Calculated properties

| Compound | Symmetry | Case | Method | Remark | Result |
|---|---|---|---|---|---|
| 1T-HfS$_{2}$ | - | fluorine in an interstitial position (F$_{\mathrm{i}}$) | HSE06 | - | r$_{min}$(F–Hf), charge state q = +1 2.09 Å; r$_{min}$(F–Hf), charge state q = -1 2.16 Å |
| adsorbate-free W(110) against non-crystalline Si$_{3}$N$_{4}$ with 4.3 NH$_{2}$ and 4.3 NH per square nanometre | - | initial uptake of (cyclopentadienyl)trimethoxohafnium after the inhibitor aniline (100 Pa; a layer with a one-molecule gap in each cell wherever it stays), precursor at 10 Pa | transition-state theory on optB88-vdW//r2SCAN+rVV10 (no better than guessing on published processes) | r2SCAN+rVV10 missed its lab check on sticking probabilities; first steps on ideal surfaces, not a film's selectivity; one patch of a glass that a learned potential made; the slab has a lower form; this approach missed its lab check on selectivity; uptake on W(110) may be too high | base-10 logarithm of the uptake rate on W(110) relative to Si$_{3}$N$_{4}$ at 150 °C 3.2; base-10 logarithm of the uptake rate on W(110) relative to Si$_{3}$N$_{4}$ at 250 °C 3.8; base-10 logarithm of the uptake rate on W(110) relative to Si$_{3}$N$_{4}$ at 350 °C 4.5 |
| one Mg atom in Pd(100) (substitutional site, top surface layer) | - | - | r2SCAN+rVV10 on rescaled rev-vdW-DF2 geometries | the same calculation in rev-vdW-DF2 missed its lab check on pure metals | substitution energy E$_{sub}$ (Mg on the Pd site, elemental solid reference states) -2.10 eV; energy change on moving the impurity to this site from an equivalent site 3.9 Å below the surface 0.04 eV |
| the gas-phase dissociative ionization e⁻ + NiPr2 → (CH3)2CHNC(CH3)2⁺ + H + 2 e⁻ | - | parent molecule: diisopropylaminyl radical | B2GP-PLYP-D3(BJ)//ωB97X-D3(BJ) | not checked against measurements | thermochemical onset at 0 K 9.23 eV |
| F/IrAl(110) adlayer system with atomic F on the mixed Al/Ir termination | - | 1.02 nm² cell | r2SCAN+rVV10//rev-vdW-DF2 | not checked against measurements; the surface itself rearranges | E$_{form}$ per adsorbate (mean, 3.9 nm⁻², F$_{2}$(g) reference) -3.63 eV; E$_{form}$ per adsorbate (mean, 5.9 nm⁻², F$_{2}$(g) reference) -3.64 eV; E$_{form}$ per adsorbate (mean, 7.8 nm⁻², F$_{2}$(g) reference) -3.63 eV; E$_{form}$ per adsorbate (mean, 9.8 nm⁻², F$_{2}$(g) reference) -3.62 eV |
| gas-phase abstraction Ir(acac)(CO)2 + H → Ir(CH3C(O)CHC(CH2)O)(CO)2 + H2 | - | acac: acetylacetonate | transition-state theory with Eckart tunneling on ωB97M-V//ωB97X-D3(BJ) | not checked against measurements | high-pressure-limit log₁₀(reaction efficiency per collision) at 100 °C -6.0; high-pressure-limit log₁₀(reaction efficiency per collision) at 200 °C -5.2; high-pressure-limit log₁₀(reaction efficiency per collision) at 300 °C -4.6; high-pressure-limit log₁₀(reaction efficiency per collision) at 400 °C -4.2 |
| ordered Hf$_{0.5}$Zr$_{0.5}$O$_{2}$ | No. 65 | sodium dopant on a hafnium site (Na$_{\mathrm{Hf}}$) | r2SCAN with HSE06 band edges + a polaron self-interaction correction | such peaks were too low in GaN | luminescence band maximum for radiative capture of an electron by the defect with charge -2 2.74 eV |
| nitrided SiO$_{2}$ film on the Si(001) substrate | - | O atom (bonded to 2 Si at 1.64 Å with an angle of 134°; 2.7 Å from the defect's centre; 0.2 Å into the amorphous SiO2 from the interface) at a regular Si-Si bond with added H (charge +1; 1.2 Å into the Si from the interface) in a stack | HSE06 | one small model of the interface | net charge on O from ground-state IAO population analysis -0.89 e |